Calculated properties

NbWIr3Co3 (Amm2) was studied in HSE12s, where its density of states within about 0.4 eV of the Fermi level equals 0.322 states/eV per atom, its spin polarisation near the Fermi level equals 28.17 % and its largest spin moment on one atom equals 2.284 μB. ordered Sr3As1.5P0.5 (Cm) was studied in HSE06, where its calculated band gap equals 1.1 eV. The (1 0 0) face of Cd2ZnSeTe2 (Cmc2_1) (6.6 Å film) was studied in r2SCAN, where its calculated smallest direct gap equals 2.111 eV. Within r²SCAN+rVV10, C substituting for N (site 3 of 3) in PbN3Br (Pnma) (1 in 24) is found to have a substitution energy of 2.5 eV.